First-principles data

Within r2SCAN with HSE06 band edges, a Cd atom occupying an Ag lattice site in monoclinic silver metaborate (Cc) is found to have a transition level above valence band (+1/-1) of 1.41 eV and a transition level below conduction band (+1/-1) of 1.37 eV.

Within r²SCAN, the (001) face of orthorhombic NbRh2 (Cmmm) (terminated by a half-occupied layer of Nb2Rh over 3 Rh) is found to have an outer atoms move out from slab middle (Nb) of -0.31 Å and an outer atoms move out from slab middle (Rh) of -0.10 Å.

Within r2SCAN with HSE06 band edges, an interstitial Ru atom in rhombohedral barium titanate (remark: further charges may be stable) is found to have a transition level above valence band (+1/0) of 3.05 eV and a transition level below conduction band (+1/0) of 0.91 eV.

trigonal MnSn2F6 (P-3m1) was studied in r2SCAN+U+rVV10, where its calculated band gap equals 3.0 eV.

A Te atom occupying an I lattice site in orthorhombic Na2PbI4 (Cmmm) (at (x, y, z) = (0.24, 0, 0), Wyckoff 4g) was studied in r2SCAN+rVV10 with HSE06 band edges, where its unpaired electrons (charge 0) equals 1 and its unpaired electrons (charge -1) equals 0.00.

Within r2SCAN with HSE06 band edges, a S atom occupying a N lattice site in γ-silicon nitride (Fd-3m) (optimal growth conditions for forming the defect) is found to have a formation energy with Fermi level in mid gap of 3.45 eV.

Within r²SCAN, the (001) face of mullite-type PbAlO(BO3) (terminated by O over Pb, B, 2 O, O and 2 Al, from the bulk band edges) is found to have an ionization potential of 7.3 eV.

Within HSE, a H–vacancy defect pair (H_i–V_Zn) in zincblende zinc sulfide (F-43m) (remark: the host may rearrange around v_Zn–H_i(+1)) is found to have a metastable transition level above valence band (+1/0) of 0.66 eV and a metastable transition level below conduction band (+1/0) of 2.71 eV.

Within r²SCAN, the (001) face of tetragonal SrFeCoGe2 (I-4m2) (terminated by a half-occupied layer of Sr over Ge) is found to have a surface energy of 1.0 J/m².

The (102) face of tetragonal La3Ti2O7 (I4/mmm) (terminated by TiO2 over La) was studied in r²SCAN, where its work function equals 2.5 eV.

Within r²SCAN, the (0001) surface of MnTa4S8 (P63/mmc) (ending in Mn over 4 S and, on the other side, ending in 4 S over 4 Ta) is found to have a mean surface energy of 0.52 J/m² and a mean tensile surface stress averaged over directions of 0.0 N/m.

Within r2SCAN with HSE06 band edges, a Li atom occupying a Mg lattice site in orthorhombic magnesium selenate (Pnma) (at the chemical potentials of the host's decomposition phases) is found to have a formation energy with Fermi level at valence band top (charge +1) of 1.55 eV, a formation energy with Fermi level at valence band top (charge 0) of 1.60 eV and a formation energy with Fermi level at valence band top (charge -1) of 3.36 eV.